DFT results

Within GGA-PBEsol, HfTi<sub>3</sub>Cr<sub>2</sub>Si<sub>4</sub> [No. 38] (remark: doubtful: the cell and its end members may not have kept one structure) is found to have a Hf<sub>2</sub>CrSi<sub>2</sub>–Ti<sub>2</sub>CrSi<sub>2</sub> mixing energy (P4/mbm endmembers as reference) of 10.62 meV/atom.